Calculated properties

r²SCAN+rVV10 run on a free-standing (110) film of 8 cation layers cut from tetragonal (P42/nmc) ZrO2, indexed on a 3.6 × 3.6 × 5.2 Å cell, bare (remark: not checked against measurements; it may have no barrier to the lower form; only metastable; the k-mesh can miss a band edge) finished: Eea relative to the bulk conduction-band edge (mean of both sides) = 3.55 eV
HSE06 on r²SCAN+rVV10 geometries run on unsupported (-111) nanosheet comprising 3 cationic layers of m-HfO2 (P21/c), in-plane lattice relaxed, with areas as cut, bare (remark: not checked against measurements; the k-mesh can miss a band edge) finished: Eea relative to the bulk conduction-band edge (mean of both sides) = 2.32 eV
HSE06 on r²SCAN+rVV10 geometries run on unsupported 6-cation-layer (011) slab cleaved from ferroelectric o-Hf0.5Zr0.5O2 (Pca21), polar axis c, Hf and Zr in alternate planes, with 3 H2O taken up on each face and 1 × (H⁺ taken off on the positive face and H⁺ added on the negative face) per 37 Å² cell (remark: not checked against measurements; some molecules are loosely bound and turn easily; sensitive to the arrangement of H; the k-mesh can miss a band edge) finished: bulk-based EA of the positively polarized surface = 1.52 eV, EA (bulk band edge, negative polar face) = 1.74 eV